Calculated properties

According to DFT-HSE06, BaSrAu2P2 [P-3m1, No. 164] has an elastic constant C44 of 33.29 GPa, a Poisson's ratio (Hill average) of 0.245, a longitudinal speed of sound in a polycrystal of 3.916 km/s, a transverse speed of sound in a polycrystal of 2.276 km/s and an elastic Debye temperature of 259.4 K.